{"compound": "transition state of the gas-phase protolysis Sc(Me-amd)Cp2 + HCl → ScCp2Cl + HMe-amd", "system": "singlet path, step 2 of 2; HMe-amd: N,N'-dimethylacetamidine, Me-amd: N,N'-dimethylacetamidinate", "method": "ωB97X-D3(BJ)", "d(Sc–N) for the bond broken by the reaction [Å]": 2.29, "Mayer bond order of the reaction's scissile Sc–N bond": 0.83, "d(H–Cl) for the bond broken by the reaction [Å]": 1.91, "Mayer bond order of the reaction's scissile H–Cl bond": 0.34, "Sc–Cl separation for the bond created by the reaction [Å]": 3.71, "Mayer bond order (MBO) of the Sc–Cl bond created during the reaction": 0.17}
{"compound": "product-side complex of the gas-phase silylation Sc(N(CH₃)₂)3 + Si₂H₆ = Sc(N(CH₃)₂)2(SiH₃) + SiH₃N(CH₃)₂", "system": "spin-zero state", "method": "ωB97X-D3(BJ)", "d(Sc–N) for the bond broken by the reaction [Å]": 2.28, "Mayer bond order of the reaction's scissile Sc–N bond": 0.33, "length of the Si-Si bond cleaved in the reaction [Å]": 5.29, "Mayer index for the Si–Si bond that undergoes scission": 0.00, "Sc–Si separation for the bond created by the reaction [Å]": 2.76, "Mayer bond order (MBO) of the Sc–Si bond created during the reaction": 0.82}